crystal; space group; case; theory; remark; result
a 2-atom W cluster on α-cristobalite SiO2(101) with 4.9 NH2 per nm²; -; lowest form found, unreacted with the surface; rev-vdW-DF2; "the same calculation in r2SCAN+rVV10 missed its lab check; rests on an intact structure that is metastable against reacting with the surface; the surface is metastable, as it has a lower form"; "per-atom energy with the bulk metal as zero 5.19 eV; cluster binding energy per atom with respect to atoms in vacuum (> 0 if bound) 3.54 eV"
bare TiN(100); -; "surface Ti atom (bonded to 5 N, and to Cl of the adsorbate; level with the adsorbate-free surface's top heavy atom; one of 4 alike) beside intact adsorbed MoCl5, coverage 0.86 per nm²"; r²SCAN on r²SCAN+rVV10 geometries; may be in another magnetic state; "Bader atomic charge q(Ti) in the electronic ground state 1.87 e; ground-state local spin moment of Ti 0.01 Bohr magnetons"
cation-deficient wurtzite Zn0.67Mg0.33O with 2.08% of cation sites vacant to compensate Sn on 2.08% of cation sites; -; stress-free, one quasi-random Zn30Mg16SnO48 cell, lowest unconstrained path found for polarization reversal in 48 formula units; r2SCAN; not checked against measurements; transition-state energy for polarization switching, relative to the initial polar state 27.0 meV per formula unit
Ia-3 phase of In2O3 in which lanthanum substitutes for 6.25% of the indium atoms (1.9×10²¹ dopants per cm³); -; periodic array of neutral dopants, site beside 6 O, at the undoped r2SCAN lattice, site symmetry 2; r2SCAN; "not checked against measurements; another form is close in energy, and other methods may prefer it"; "average distance from La to its nearest neighbors 2.361 angstrom; min. NN distance of La 2.291 angstrom; max. La NN distance 2.420 angstrom; La off-center displacement 0.03 angstrom; mean radius R_1 of the replaced atom's first coordination shell in the dopant-free host 2.189 angstrom; average linear lattice strain if the cell were allowed to relax 0.772 %"
titanium monoaluminide (TiAl); P4/mmm, tetragonal; S hopping between interstitial positions; PBEsol on rescaled r²SCAN geometries; "not checked against measurements; run without spin, though r2SCAN would give the crystal moments"; "migration energy for three-dimensional diffusion excluding zero-point energy 1.96 eV; ZPE-corrected 3D migration barrier (ZPE from r2SCAN) 1.93 eV"
TaN; P-6m2; free-standing 0.72 nm thick (0001) film, 5 atomic layers, both faces Ta-terminated, with 6.7 O atoms/nm² adsorbed in an ordered layer on the top face, 300 K, current along [1-100]; r2SCAN; "not checked against measurements; a slightly lower magnetic state may exist"; "ballistic conductance per unit width 7.38 G₀/nm; ballistic conductance per unit cross-sectional area 0.793 ×10¹⁵ S/m²; ballistic conductance per unit area relative to bulk 22.1; conductivity normalised by its bulk value at the same constant τ 19.6"
HfN; Fm-3m; Al migration by the vacancy mechanism, on N's site, paired with a vacancy of N; r2SCAN; this method missed its lab check; activation energy for diffusion with a frozen-in vacancy concentration 2.45 eV
a-HfO2 with an OH site density of 6.7 sites/nm²; -; "reaction O-H* + Ru(tmm)(CO)3 → O-Ru(CO)3(tmm·H)* (Ru(tmm)(CO)3 = tricarbonyl(trimethylenemethane)ruthenium) at a full inhibitor layer of butanethiol (bound by BuSH + OH* → C4H9S* + H2O; 3.3 per nm²), 1.19 nm² cell, gas at 10 Pa"; transition-state theory on optB88-vdW//r²SCAN+rVV10; "not checked against measurements; from a constrained structure, not a true saddle; one patch of a glass that a learned potential made; the true top may be higher; with estimated vibrations"; log10 of the rate constant from the adsorbed state in s⁻¹ at 250 °C -11.9
polar orthorhombic (Pca21) Hf0.5Zr0.5O2 with Ga on 6.25% of the cation sites and compensating vacancies on 1.56% of the O sites; -; stress-free, one quasi-random Hf15Zr15Ga2O63 cell; r²SCAN+rVV10; -; "effective coordination number around Ga 4.9; mean Ga bond length 1.963 angstrom; effective coordination number around Hf 6.7; mean Hf bond length 2.128 angstrom; effective coordination number around Zr 6.5; mean Zr bond length 2.136 angstrom"
surface reaction Si3H8(ads) → SiH3SiH2SiH2(ads) + H(ads) on Ni/Si-terminated NiSi(111) with 2.6 Si adatoms per nm²; -; 1.16 nm² cell; harmonic transition-state theory on optB88-vdW//rev-vdW-DF2; the same calculation in rev-vdW-DF2 missed its lab check on clean surfaces' barriers; "log10 of the forward rate constant in s⁻¹ at 200 °C 6.5; log10 of the forward rate constant in s⁻¹ at 300 °C 7.3; log10 of the forward rate constant in s⁻¹ at 400 °C 7.9; log10(k_rev/s⁻¹) at 300 °C, per site at unit coverages 1.4; base-10 logarithm of the reactive sticking coefficient at 300 °C -3.8"
Nb + Cs system (two neutral atoms in free space); -; lowest electronic state found, relative to the separate atoms; scalar-relativistic Hartree-Fock; not checked against measurements; "interaction potential at an internuclear distance of 1.4 Å 65.48 eV; interaction potential at an internuclear distance of 1.5 Å 45.39 eV; interaction potential at an internuclear distance of 1.6 Å 31.75 eV; interaction potential at an internuclear distance of 1.8 Å 15.88 eV; interaction potential at an internuclear distance of 2 Å 7.926 eV; interaction potential at an internuclear distance of 2.2 Å 3.970 eV"
β-Ga2O3 (C2/m) with Sc on 4.17% of the Ga sites (1.6×10²¹ cm⁻³); -; periodic array of neutral dopants, site beside 6 O, at the undoped r2SCAN lattice, site symmetry m, no spin-orbit coupling; r2SCAN; not checked against measurements; "center of gravity of the scandium d level in the conduction band referenced to the valence band maximum 5.91 eV; lowest energy of the scandium d level in the conduction band, referenced to the top of the valence band 5.57 eV; upper edge of the Sc d level in the conduction band relative to the VBM 6.30 eV; degree of filling of the Sc d-derived band lying in the conduction band 0.0 %; Sc-projected weight of the Sc d resonance in the conduction band 68 %"
an O vacancy with added H near the interface of amorphous Al2O3 on amorphous In3GaZn2O8; -; 2.6 Å into the amorphous In3GaZn2O8 from interface 1; HSE06; "one site in one model; the passivant doesn't stay bonded at the defect; not checked against measurements"; H binding energy at fixed charge state q = +1 (free-atom reference, positive = bound) 3.26 eV
ZB indium(III) arsenide; -; Bi atom occupying an In lattice site; DD-RSH-CAM; -; "shortest Bi–As bond length, q = +2 2.71 angstrom; magnitude of the Bi displacement from its lattice site for defect charge +2 0.04 angstrom"
e + Mo(C4H6)(CO) → CO + Mo(C4H6)+ + 2e (dissociative ionization, gas phase); -; ligand: butadiene; r²SCAN-D4//ωB97X-D3(BJ); not checked against measurements; thermodynamic threshold energy at 0 K 8.10 eV
Cl-covered Si0.5Ge0.5(100) surface (2×1, 1 Cl on each dimer atom); -; "etch step (*Ge)2SiCl2 + HCl(g) → (*Ge)SiCl3 + *GeH (HCl breaking the Si-Ge back bond; once the site has reacted with 1 HCl), at the Si that starts bonded to Cl at 2.05, Cl at 2.07, Ge at 2.40 and Ge at 2.41 Å, whose 2.41 Å bond breaks, 1.22 nm² cell"; r²SCAN+rVV10; "includes the strain of a crowded layer; one random arrangement of the alloy; other bonds change too"; "newly formed Si–Cl bond distance in the product state 2.04 angstrom; newly formed Ge–H bond distance in the product state 1.74 angstrom"
non-crystalline Ga2O3; -; "Ga atom (with a share of the trapped electrons; neighbours O at 1.88, 1.94, 2.04 and 2.07 Å; nearest metal Ga at 2.60 Å; 1.63 Å from the defect) at an O vacancy (charge 0; the missing O was bonded to 3 Ga; nearest metals Ga at 1.4 Å, Ga at 1.6 Å, Ga at 2.1 Å, Ga at 3.0 Å and Ga at 3.4 Å)"; r2SCAN; "such values missed their lab check; a learned potential made the glass"; "⁷¹Ga QCC (C_Q) -21.1 MHz; quadrupolar asymmetry parameter η_Q 0.15"
T-phase (P42/nmc) ZrO2 (112) film with 8 layers of metal ions and vacuum on both sides; -; indexed on a 3.6 × 3.6 × 5.2 Å cell, with 1 × (O replaced by NH) on each face per 37 Å² cell; LDA on r²SCAN+rVV10 geometries; "not checked against measurements; it may have no barrier to the lower form; sensitive to the arrangement of H; only metastable"; absolute electrostatic potential energy difference between the vacuum regions on either side of the slab 0.01 eV
gas-phase reaction SiI4 + NH3 → SiI3(NH2) + HI; -; -; CCSD(T)//PBE0-D3(BJ); -; enthalpy of reaction at 298 K 8.9 kJ/mol
amorphous indium gallium zinc oxide with an atomic ratio of In:Ga:Zn = 3:1:1; -; O atom (neighbours Ga at 1.89 Å (which has 4 O), Zn at 1.91 Å (5 O), In at 2.11 Å (5 O), In at 2.29 Å (5 O)), defect-free, quenched sample 4, 1 eV broadening, energy scale calibrated to ZnO's measured peak; r²SCAN with a full core hole; "such values missed their lab check; a learned potential made the glass"; "rising-edge energy at 0.25 Mb in the O K-edge absorption spectrum 532.62 eV; centroid energy of the O K-edge absorption spectrum between 528 and 548 eV 538.48 eV; oxygen K-shell absorption peak energy E_p (only peak) 536.6 eV"
the gas-phase reaction Zr(MeCp)(NEtMe)3 → Zr(MeCp)(NEtMe)2 + NEtMe; -; -; PBE0-D3(BJ); -; "Zr-N bond distance to the departing ligand in the reactant complex 2.079 angstrom; overall Wiberg-Mayer bond order between the leaving ligand and the rest of the complex 0.89; reciprocal of the compliance constant of the bond that breaks 254 N/m; net Bader charge on the leaving group in the reactant -0.61 e; electronic dissociation energy to frozen fragments 374 kJ/mol"
silicon (100) surface (2×1) whose dimers each carry one hydrogen atom and one OH group, with all the groups on the same side of the row; -; "C atom (in C4H8O; bonded to H, O and C, and to Si of the surface) of reacted butanal (inserted into a surface Si-Si bond), coverage 0.85 per nm²"; r²SCAN ΔSCF on r²SCAN+rVV10 geometries; "not checked against measurements; other products may be lower"; "core-level C 1s binding-energy shift (relative to C bonded to H, O and C in gaseous butanal) -3.66 eV; initial-state part of the C 1s shift (relative to C bonded to H, O and C in gaseous butanal) -0.81 eV; final-state (screening) part of the C 1s shift (relative to C bonded to H, O and C in gaseous butanal) -2.85 eV"
polar orthorhombic (Pca21) HfO2 with Gd on 6.25% of the cation sites and compensating vacancies on 1.56% of the O sites; -; (001) film at +1% biaxial strain, one quasi-random Hf30Gd2O63 cell; PBEsol; not checked against measurements; "cell length a 5.299 angstrom; unit-cell parameter b 5.086 angstrom; lattice constant c 5.043 angstrom"
post-reaction complex of the ligand exchange TaF5 + Al(CH3)2Cl → TaClF4 + Al(CH3)2F in the gas phase; -; singlet; PW6B95-D3(BJ)//ωB97X-D3(BJ); not checked against measurements; 298 K enthalpy referenced to the isolated reactants -142.7 kJ/mol